Calculated properties

Task: estimate the r2SCAN result for HfTi2Ga4 [I4/mmm].
Answer: theoretical energy band gap 0.00 eV

Task: estimate the DD-r2SCANH with spin-orbit coupling result for monoclinic CaThNb₂O₈ [C2].
Answer: theoretical energy band gap 6.10 eV

Q: What does HSE06 give for monoclinic Ge₂TeS [Cm]?
A: The theoretical energy band gap is 1.00 eV.

Q: What does DD-r2SCANH with spin-orbit coupling give for monoclinic Cs₃Rb(O₂)₂ [C2]?
A: The theoretical energy band gap is 5.09 eV.

Task: estimate the r2SCAN result for α-W₂C [P3̄m1].
Answer: theoretical energy band gap 0.00 eV
In experiments on W2C (orthorhombic, Pbcn), the band gap is 0 eV (metallic, no gap).

Task: estimate the HSE06 result for orthorhombic KCuTiS₃ [Cmcm].
Answer: theoretical energy band gap 0.59 eV

Q: What does PBEsol give for cubic LuRh₇ [Fm3̄m]?
A: The theoretical energy band gap is 0.00 eV.

Task: estimate the r2SCAN result for orthorhombic SrSbS₂Cl [Pnma].
Answer: theoretical energy band gap 1.72 eV